formula	space group	case	functional	remark	result	experiment
La₃NS₃	Pnma	gap: G0W0, wavelength: 589, thickness: 500	r2SCAN with independent particles and G0W0's gap	-	optical absorption coefficient α at 589 nm 0.00 per μm	-
Mg₄FeH₆	Cmmm	gap: HSE06, wavelength: 589, thickness: 500	an independent-particle absorption spectrum (r2SCAN, shifted to HSE06's gap)	on HSE06's gap	optical absorption coefficient α at 589 nm 18.29 per μm; theoretical maximum solar cell efficiency for a film 500 nm thick 26.7 %; refractive index at 589 nm 3.40; optical birefringence at 589 nm 0.860	-
lead carbonate	R3m	gap: HSE06, wavelength: 589, thickness: 500	an independent-particle absorption spectrum (r2SCAN+rVV10, shifted to HSE06's gap)	on HSE06's gap	optical absorption coefficient α at 589 nm 0.00 per μm; theoretical maximum solar cell efficiency for a film 500 nm thick 0.0 %; refractive index at 589 nm 2.06; optical birefringence at 589 nm 0.261; constringence 30.5	PbCO3 (cerussite, Pnma): refractive index = 1.98 (at 589 nm, mean over polarisations), size of the birefringence = 0.274 (single crystal, natural gem mineral)